At the r2SCAN+rVV10 shifted to the HSE06 gap level, Au1 F8 H2 Rb1 (space group C2/m, No. 12) shows a n (E ∥ b, λ = 589 nm) of 1.59, a RI at 589 nm (vibration direction 18° from a) of 1.61 and a n(589 nm) at 30° from c of 1.65.
At the r2SCAN shifted to the HSE06 gap level, Ca8Sb4H2O (space group I4/mmm) shows a RI at 589 nm (polarization ⊥ c) of 3.43 and a refractive index n_c at 589 nm of 3.30.